PBEsol on HSE06 geometries gives B on Si's site next to F on C's site in 4H-SiC [P63mc] (4H polytype, charge +1, spin 1/2, on the hexagonal site of Si and the quasi-cubic site of C, about C1 symmetry, nucleus: Si with 4 C at 1.88 to 1.89 Å, 2.9 Å from the atom with the most spin) (remark: this charge is never the stable one) a spin-up minus spin-down electron count in the atom's Voronoi cell of 0.028 electrons. HSE06 predicts that Y_Zr–Al_Zr in ZrHfO4 [Pc] (polar orthorhombic phase, Hf and Zr in alternate (001) planes, charge -1, spin 1/2, about C1 symmetry, nucleus: Hf with 7 O at 2.06 to 2.32 Å, 3.58 Å from the atom with the most spin) (remark: this charge is never the stable one) has a spin-up minus spin-down electron count in the atom's Voronoi cell of -0.001 electrons and a d contribution to the site's PAW-sphere spin magnetisation of -0.001 electrons. DD-PBE0 on HSE06 geometries gives Al on Zr's site next to interstitial H in monoclinic ZrO2 [P21/c] (charge -1, spin 1/2, about C1 symmetry, nucleus: Zr with 7 O at 2.08 to 2.41 Å, with the most spin) (remark: this charge is never the stable one) a spin-up minus spin-down electron count in the atom's Voronoi cell of 0.343 electrons. HSE06 gives La_Hf–C_O in m-HfO2 (charge 0, spin 1/2, on the O site with 4 Hf at a mean 2.20 Å, about C1 symmetry, nucleus: Hf with 6 O at 2.02 to 2.21 Å and 1 C at 2.49 Å, 2.49 Å from the atom with the most spin) a spin-up minus spin-down electron count in the atom's Voronoi cell of 0.059 electrons, a l = 0 projected spin population in the atom's PAW sphere of 0.002 electrons, a p-projected spin magnetization within the atom's PAW sphere of 0.007 electrons and a d contribution to the site's PAW-sphere spin magnetisation of 0.032 electrons. PBEsol on HSE06 geometries predicts that Sn_Si–S_Si in Si-I (charge +1, spin 1/2, about C3v symmetry, nucleus: Sn with 3 Si at 2.53 Å and 1 S at 2.65 Å, part of the defect, 4.03 Å from the atom with the most spin) (remark: probably depends on the cell's size) has a spin-up minus spin-down electron count in the atom's Voronoi cell of 0.060 electrons. r2SCAN on HSE06 geometries predicts that Ag_C in diamond (C) (charge -1, spin 1, about C3v symmetry, nucleus: C with 4 C at 1.52 to 1.55 Å, 3.93 Å from the atom with the most spin, mean of 6 alike) has a spin-up minus spin-down electron count in the atom's Voronoi cell of 0.032 electrons. PBEsol on HSE06 geometries gives Co_Si in zinc-blende SiGe (an ordered alloy, charge -2, spin 3/2, about Td symmetry, nucleus: Co with 4 Ge at 2.36 Å, part of the defect and with the most spin) a spin-up minus spin-down electron count in the atom's Voronoi cell of 1.758 electrons. HSE06 predicts that Co_La in hexagonal La2O3 (charge 0, spin 2, about Cs symmetry, nucleus: La with 7 O at 2.36 to 2.73 Å, 3.96 Å from the atom with the most spin, mean of 2 alike) has a spin-up minus spin-down electron count in the atom's Voronoi cell of 0.005 electrons, a p-projected spin magnetization within the atom's PAW sphere of 0.001 electrons, a d contribution to the site's PAW-sphere spin magnetisation of 0.002 electrons and a f-orbital spin population in the atom's PAW sphere of 0.001 electrons. PBEsol on HSE06 geometries gives Ga_Al–F_O in sapphire (Al2O3) (charge 0, spin 1/2, about C1 symmetry, nucleus: F with 3 Al at 1.80 to 2.10 Å, part of the defect, 2.29 Å from the atom with the most spin) (remark: this charge is never the stable one) a spin-up minus spin-down electron count in the atom's Voronoi cell of 0.107 electrons. PBEsol on HSE06 geometries predicts that Si_Al–Sc_Al in wurtzite AlN [P6_3mc] (charge 0, spin 1/2, about C1 symmetry, nucleus: Si with 4 N at 1.71 to 1.79 Å, part of the defect, 3.18 Å from the atom with the most spin) has a spin-up minus spin-down electron count in the atom's Voronoi cell of 0.016 electrons. DD-PBE0 on HSE06 geometries predicts that Si on Ga's site next to interstitial H in zinc-blende GaP [F-43m] (charge +1, spin 1/2, about C3v symmetry, nucleus: P with 1 H at 1.62 Å and 3 Ga at 2.34 Å, with the most spin) (remark: this charge is never the stable one) has a spin-up minus spin-down electron count in the atom's Voronoi cell of 0.347 electrons. r2SCAN on HSE06 geometries gives Pd_Sn in rutile SnO2 (charge -1, spin 1/2, about C2h symmetry, nucleus: Sn with 6 O at 2.05 to 2.08 Å, 3.69 Å from the atom with the most spin, mean of 4 alike) a spin-up minus spin-down electron count in the atom's Voronoi cell of 0.001 electrons. DD-PBE0 on HSE06 geometries predicts that v_O–Zr_Y in C-type Y2O3 (charge 0, spin 1/2, on the Y site with 6 O at a mean 2.28 Å, about C1 symmetry, nucleus: Y with 5 O at 2.26 to 2.32 Å, 3.75 Å from the atom with the most spin) has a spin-up minus spin-down electron count in the atom's Voronoi cell of 0.149 electrons.